## Na2SiO3 in Cmc21
r²SCAN+rVV10 results
calculated least direct gap: 4.91 eV

## F4 I4 Pb1 Sr3 in P4mm
HSE06+D3 results
calculated least direct gap: 3.46 eV
density: 5.79 g/cm³
energy above competing phases: 46 meV/atom

## Br1 Cl1 Co2 S2 in Pmm2
HSE06 results
calculated least direct gap: 1.28 eV

## B1 Be1 Ga1 S4 in P1
HSEsol results
calculated least direct gap: 3.16 eV
density: 2.46 g/cm³
energy above competing phases: 188 meV/atom

## F6 Fe1 Tl1 in R-3
PBE0 results
calculated least direct gap: 5.19 eV
density: 5.05 g/cm³

## Ac1 Cl2 H1 in P6_3/mmc
HSE06 results
calculated least direct gap: 6.12 eV
density: 4.39 g/cm³

## H7 Li4 N3 in P1
HSE06 results
calculated least direct gap: 5.69 eV
density: 1.08 g/cm³
energy above competing phases: 14 meV/atom

## Mg1 O6 Po1 Ra2 in Fm-3m
HSE06 results
calculated least direct gap: 1.79 eV

## Ag2 O3 Tl1 in C2/m
r²SCAN results
calculated least direct gap: 0.54 eV

## KNaPd2S4 in P21/m
r²SCAN+rVV10 results
calculated least direct gap: 1.52 eV

## O4 Tl3 V1 in I-43m
HSE06 results
calculated least direct gap: 3.43 eV

## O2 Ra1 S1 Si1 in P2_12_12_1
HSE06 results
calculated least direct gap: 5.10 eV

## Ag2 Cd1 Lu2 S5 in C2/m
HSE06 results
calculated least direct gap: 2.93 eV

## Tl2PtCl4 in P4/mmm
HSE06 results
calculated least direct gap: 3.27 eV

## Br3 Cs1 Sr1 in Pnma
HSE06 results
calculated least direct gap: 5.88 eV

## Na8 O6 Zr1 in R-3
HSE06 results
calculated least direct gap: 4.47 eV

## Ba1 F8 Lu2 in C2/c
PBE0 results
calculated least direct gap: 9.59 eV
density: 6.35 g/cm³
energy above competing phases: 65 meV/atom

## Ba4 Mg1 O11 Zr3 in Amm2
r²SCAN results
calculated least direct gap: 3.50 eV

## Ca3 O11 S2 Te1 in P1
HSE06 results
calculated least direct gap: 6.12 eV

## Cu1 Ga1 O3 in R-3
r²SCAN results
calculated least direct gap: 1.19 eV

## Ac3 Sb1 Se3 in R3c
HSE06 results
calculated least direct gap: 1.31 eV

## triclinic FeVO4 in P-1
HSE06 results
calculated least direct gap: 3.63 eV
density: 3.65 g/cm³
expt.: band gap = 2.1 eV (phase I), density = 3.6 g/cm³

## Ba4 F6 H2 Pd1 in I4/mmm
HSE06 results
calculated least direct gap: 2.35 eV

## C3O3N3Cl3 in C2/c
HSE06+D3 results
calculated least direct gap: 5.03 eV
density: 1.99 g/cm³